DFT results

Crystal	Method	r(P-Cl) between the central atom and the ligand [Å]	r(P-O) between the central atom and the ligand [Å]	q_IAO of the central P [e]	net Bader charge on the P center [e]
gaseous PCl2(OSiMe3)	PBE0-D3(BJ)	2.085	1.573	0.95	1.88